Within TM, a La-for-Ba substitution (La_Ba) in Ga3Au4Ba2Sb (C222, no. 21) (sublattice concentration 1/6) is found to have a density of states within about 0.4 eV of the Fermi level of 0.507 states/eV per atom. Within HSE06, a Li-for-Ti substitution (Li_Ti) (7-fold site) in Ti5Te4 (I4/m, no. 87) (sublattice concentration 1/15) is found to have a density of states within about 0.4 eV of the Fermi level of 0.569 states/eV per atom. A neutral Co antisite on the Ir site (Co_Ir) in CoIrSc2 (Fm-3m, no. 225) (supercell size: 32 atoms) was studied in WC, where its density of states within about 0.4 eV of the Fermi level equals 0.440 states/eV per atom, its spin polarisation near the Fermi level equals 13.25 %, its net spin moment of the cell equals 2.432 μB and its largest spin moment on one atom equals 0.554 μB. In10Li2PrLa (I4/mmm, no. 139) was studied in PBEsol+U (remark: doubtful: the run may have ended in a false, metastable or unconverged electronic or spin state), where its density of states within about 0.4 eV of the Fermi level equals 0.520 states/eV per atom, its spin polarisation near the Fermi level equals 18.56 % and its largest spin moment on one atom equals 2.492 μB. RuNb2 (P-3m1, no. 164) was studied in HSE06, where its density of states within about 0.4 eV of the Fermi level equals 0.333 states/eV per atom. Fe substituting for Mn in Hf2CrMn3 (R-3m) (1 in 12) was studied in PBEsol, where its density of states within about 0.4 eV of the Fermi level equals 0.984 states/eV per atom, its spin polarisation near the Fermi level equals 19.36 %, its net spin moment of the cell equals 8.624 μB and its largest spin moment on one atom equals 1.262 μB. A neutral Ir antisite on the Ga site (Ir_Ga) in Ga2IrRuSr (I-4m2, no. 119) (supercell size: 25 atoms) was studied in PBEsol (remark: doubtful: the average over energy may be far from the value at the Fermi level itself, and can even change the other way), where its density of states within about 0.4 eV of the Fermi level equals 0.733 states/eV per atom. A neutral Ba-site vacancy (V_Ba) (next to 3 N) in Ba6PN2 (P-1, no. 2) (supercell size: 36 atoms) was studied in HSE06, where its density of states within about 0.4 eV of the Fermi level equals 0.330 states/eV per atom. Within PBEsol, a Si-for-Ge substitution (Si_Ge) in Pd6Ge2As (P31m, no. 157) (sublattice concentration 1/12) is found to have a density of states within about 0.4 eV of the Fermi level of 0.242 states/eV per atom. Br substituting for Te in ZrTe2 (C2/m) (1 in 24) was studied in rVV10, where its density of states within about 0.4 eV of the Fermi level equals 0.350 states/eV per atom. A neutral P antisite on the Ga site (P_Ga) (site 3 of 5) in Ga5N3P2 (R3m, no. 160) (supercell size: 30 atoms) was studied in r²SCAN, where its density of states within about 0.4 eV of the Fermi level equals 0.037 states/eV per atom. NiCuCo2P2 (P-4m2, no. 115) was studied in r²SCAN, where its density of states within about 0.4 eV of the Fermi level equals 0.445 states/eV per atom and its energy of mixing from CoNiP and CoCuP in the P4/nmm structure equals 6.939 meV/atom.